Simulation summary

| Formula | Space group | System | Theory | Remark | Result | lab value |
|---|---|---|---|---|---|---|
| Mo4W3 | Fmm2, #42 | - | r2SCAN | - | D(E) averaged from about 0.2 eV below to about 0.2 eV above E_F 0.520 states/eV per atom | - |
| CH3PbNO | Pnma, #62 | - | SCAN+rVV10 | doubtful: it includes the strain energy of another functional's geometry | E_f 0.02 eV/atom | - |
| HI2Nd | R3m, #160 | keeping the LaHI2 lattice | rVV10 | doubtful | calculated energy band gap 0.45 eV | - |
| Cl2GeLa2 | R-3m, #166 | +0.8% isotropic strain within the (0001) plane | HSE06+D3 | - | effective mass of electrons 0.41 m0 | - |
| post-perovskite Fe2O3 | - | -0.8% isotropic strain within the (001) plane | r2SCAN | - | D(E) averaged from about 0.2 eV below to about 0.2 eV above E_F 0.270 states/eV per atom; spin polarization near the Fermi level 62.20 %; maximum atom-resolved spin moment 4.108 μB; total energy per atom referenced to zero strain 1.451 meV/atom; average of the two in-plane principal stresses (tension taken as positive) -2.667 GPa | unstrained Fe2O3 (α, corundum, R-3c): ordered moment = 5 μB (for Fe, approximate, neutron diffraction) |
| Ba2OsP2 | I4/mmm, #139 | at 4 GPa | r2SCAN+SOC | - | calculated energy band gap 0.00 eV | - |
| As2S2Se | R-3m | - | rev-vdW-DF2 | - | effective mass of electrons 0.16 m0 | - |
| Hf2O8Pb2Zr | C2/m, #12 | at 10 GPa | r2SCAN | - | directional harmonic mean hole mass ⟨1/m_h*⟩⁻¹ 0.751 m0; median photon energy of the optical transitions 7.791 eV | - |
| S4Se2TiZr2 | P3m1, #156 | - | r2SCAN+D3(BJ) | - | mean atomic volume 22.4 Å^3/atom | - |
| Ag2Tl3Zn3 | R32, #155 | - | r2SCAN | - | E_f 0.21 eV/atom | - |
| SbS3 | P-1 | - | PET-OMat-S (machine-learned potential) | doubtful: it includes the strain energy of another functional's geometry | E_f -0.03 eV/atom | - |
| CFe2Ge2LaY | Cm, #8 | -0.5% [100] uniaxial strain | r2SCAN | - | lattice parameter a 10.84 Å; cell length b 4.034 Å; c 6.995 Å; density ρ 6.879 g/cm³; average nearest-neighbor distance 2.191 Å; shortest bond length from La to its first coordination sphere 2.726 Å | - |
| Al3InS4F4 | P3m1 | - | SevenNet-0+D3(BJ) (machine-learned potential) | - | bulk modulus 27 GPa | - |
| Nb3Ni4 | I4/mmm | - | MACE-MPA-0 (machine-learned potential) | - | elastic modulus C44 81.65 GPa; Voigt-Reuss-Hill Poisson ratio ν_VRH 0.341 | - |
| RbSe4TlY2 | P-6m2, #187 | +2% isotropic strain within the (11-20) plane | r2SCAN | doubtful | effective mass of electrons 0.76 m0 | - |
| GeO7SnY2 | Cm, #8 | - | mBJ | doubtful | directional harmonic mean hole mass ⟨1/m_h*⟩⁻¹ 4.508 m0 | - |
| Mn2CoGe | F-43m | - | PET-OMat-S (machine-learned potential) | - | E_f -0.19 eV/atom | - |
| AlGa4NP4 | R3m, #160 | -4.5% biaxial strain parallel to (0001), zero out-of-plane strain | HSE06 | - | calculated minimum vertical band gap 0.791 eV; total energy per atom referenced to zero strain 61.19 meV/atom; average of the two in-plane principal stresses (tension taken as positive) -13.04 GPa | - |
| ordered ScSi0.25Ge0.75 | P-1, #2 | ordered, space group P-1, 50% unlike pairs | PET-OMAD-S (machine-learned potential) | - | arithmetic mean of the Voigt and Reuss shear moduli 63.58 GPa; modulus of elasticity (Hill average) 156.1 GPa; highest Γ-point phonon frequency of the simulation cell 339.6 cm^-1; relative energy vs. Cm ordering -0.198 meV/atom; Voigt-Reuss-Hill Poisson ratio ν_VRH 0.228; polycrystalline longitudinal elastic wave velocity v_l 6.113 km s⁻¹ | - |
| BiSb3Te3 | R-3m, #166 | - | optB88-vdW | doubtful: it includes the strain energy of another functional's geometry | E_f -0.11 eV/atom | - |
| Co2GeNb | Fm-3m, #225 | - | SCAN | - | E_f -0.29 eV/atom | - |
| In2Sb2Se3Te3 | P2/m, #10 | - | optB88-vdW | - | D(E) averaged from about 0.2 eV below to about 0.2 eV above E_F 0.304 states/eV per atom | - |
| Ge5Nb2SiV | C2, #5 | - | PBEsol | - | E_f -0.40 eV/atom | - |
| Al5Pt4Ta | P4/mmm, #123 | - | r2SCAN-L | doubtful: it includes the strain energy of another functional's geometry | E_f -0.77 eV/atom | - |
| Ca2CrO6Ta | C2/m, #12 | - | MACE-MPA-0+D3(BJ) (machine-learned potential) | - | lowest zone-center optical phonon frequency (negative if imaginary) 79.40 cm^-1 | - |
| MnMoVW | P4_2/mmc, #131 | - | OFR2 | - | D(E) averaged from about 0.2 eV below to about 0.2 eV above E_F 0.408 states/eV per atom | - |
| SSnTe | F-43m, #216 | keeping the ReSTe lattice | PBEsol | - | bulk modulus 120 GPa | - |
| Al5CoNi3Pt | I4mm, #107 | - | PBEsol | - | mean atomic volume 12.2 Å^3/atom | - |
| TaZr5 | P-62m, #189 | - | HSE06 | - | D(E) averaged from about 0.2 eV below to about 0.2 eV above E_F 0.966 states/eV per atom | - |
| AuNi2Zn | I4/mmm, #139 | - | PBEsol | - | average Fermi velocity 2.954 10⁵ m/s | - |
| Cd4S3Se3Zn2 | C2/m, #12 | - | r2SCAN | - | density ρ 6.178 g/cm³; average nearest-neighbor distance 2.648 Å; lattice parameter a 20.15 Å; cell length b 3.810 Å; c 6.788 Å; lattice angle β of the conventional cell 109.6 deg | - |
| Ni4Rh | I4/m, #87 | - | vdW-DF-cx | - | total magnetic moment per atom 0.70 Bohr magnetons per atom | - |